crystal  space group  system  method  remark  result
Ag₂ZnCl₄  Fd3̄m  ion: Ag, by: vacancy, directions: 3  r2SCAN+rVV10 (on a learned potential's structures, which DFT didn't relax again where its forces were small, with any size correction from that potential's own relaxations)  -  activation barrier for silver vacancy migration in three dimensions 0.17 eV
RbNa2VO4  I-42m  -  r²SCAN  -  crystal density 3.27 g/cm3; E_compound − E_competing phases 9 meV atom⁻¹; crystal binding energy relative to isolated atoms 4.72 eV per atom
FeCoAs  P6̄2m  -  r²SCAN  -  maximum local magnetic moment 2.81 μ_B; magnetisation μ0M 0.00 T; abs((N_↑ − N_↓)/(N_↑ + N_↓)) at EF 0.0 %; energy of the lowest non-ferromagnetic order relative to the ferromagnetic state -7 meV per magnetic atom
GdHSe  P-6m2  -  r²SCAN  -  crystal density 7.63 g/cm3; E_compound − E_competing phases -103 meV atom⁻¹; crystal binding energy relative to isolated atoms 4.60 eV per atom
TlPb₂O₂Br  P4mm  -  HSE06+D3  -  mean atomic volume 23.1 Å^3/atom
D in Pd with 1000 ppm vacancies at 180 °C and +0.8 GPa  -  -  PBE with harmonic transition-state theory and trapping  positive pressure is hydrostatic tension  decimal logarithm of the apparent diffusion coefficient in square metres per second -9.512
BaSr(CO3)2  P21/m  -  r²SCAN  -  self-trapping energy EST of a hole 0.86 eV; hole polaron level above the VBM 2.04 eV
B19 WIr  -  (001) slab  r²SCAN  -  E_vac − EF 5.11 eV
CsCaPO₄  P31c  -  r2SCAN+rVV10  -  mean atomic volume 18.8 Å^3/atom
ScRu₃C  Pm3̄m  -  r²SCAN  -  magnetization M 0.00 μB/atom
Pr₄Zn₂P₂O₅  R3̄m  face: (1 0 15)  a learned potential, on slabs that it relaxed and DFT didn't  -  average surface energy of the equilibrium crystal shape from slabs relaxed with a machine-learned potential rather than DFT 0.94 J m-2; surface area share of the dominant form in the equilibrium morphology (slabs relaxed by ML potential, not DFT) 42 %; flatness of the equilibrium crystal shape from slabs relaxed with a machine-learning potential rather than DFT 1.83; elongation of the equilibrium crystal shape from slabs relaxed with a machine-learned potential rather than DFT 1; equilibrium morphology sphericity (slabs optimised by ML potential, not by DFT) 0.85
CsK₂BN₂  I4/mmm  (101) slab, terminated at a different atomic plane  r2SCAN+rVV10  may be polar  surface energy 0.58 J m-2
NdNiRuSb2  P4/nmm  -  r²SCAN  -  mean atomic volume 20.3 Å^3/atom
CuInSiTe₄  I4̄  -  HSE  -  computed minimum direct energy gap 1.90 eV
Li₄PtIn  P6/mmm  -  r²SCAN  -  mean atomic volume 15.4 Å^3/atom
PtPb₂  Fm3̄m  (110) slab  PET-MAD, on a structure that it relaxed and DFT didn't  -  E_ads(H) (MLIP relaxation and energy) -0.35 eV